Simulation summary

LaYAuZn (P4mm), (110) surface, 10.2 Å film by r2SCAN+SOC → surface energy σ 0.96 J/m^2
(010) Zr2AlSi2 surface (C2/c, monoclinic), 10.4 Å film by r2SCAN+SOC (remark: doubtful: it includes the strain energy of another functional's geometry) → surface energy σ 1.70 J/m^2
(10-10) Zr2VFe3 surface (P63/mmc, hexagonal), 8.7 Å film by MACE-MPA-0 (machine-learned potential) → surface energy σ 2.36 J/m^2
(10-10) SrAl surface (P63/mmc, hexagonal), 7.7 Å film by DFT-PBEsol → surface energy σ 0.84 J/m^2
(100) Zr8N3O2 surface (C2/m, monoclinic), 15.6 Å film by DFT-PBEsol → surface energy σ 1.85 J/m^2
TaPt (P4/mmm), (101) surface, 9.2 Å film by HSE12s (remark: doubtful: it includes the strain energy of another functional's geometry) → surface energy σ 2.51 J/m^2
(101) V8Sn surface (I4/mmm, tetragonal), 8.6 Å film by DFT (LDA) (remark: doubtful: it includes the strain energy of another functional's geometry) → surface energy σ 2.63 J/m^2
(110) PdAg8 surface (I4/mmm, tetragonal), 12.1 Å film by DFT-HSE06 (remark: doubtful: it includes the strain energy of another functional's geometry) → surface energy σ 0.83 J/m^2
(11-20) CsRbLa2O4 surface (P-6m2, hexagonal), 5.6 Å film by DFT-r2SCAN → surface energy σ 0.79 J/m^2
(10-10) Y6FeSn2 surface (P-62m, hexagonal), 13.9 Å film by vdW-DF2 (remark: doubtful: it includes the strain energy of another functional's geometry) → surface energy σ 0.98 J/m^2
L12 Pt3Ag (Pm-3m), (311) surface, 7.1 Å film by r2SCAN+SOC → surface energy σ 1.79 J/m^2
(100) YCoGe2 surface (Cmcm, orthorhombic), 6.1 Å film by PET-OMat-S (machine-learned potential) → surface energy σ 1.16 J/m^2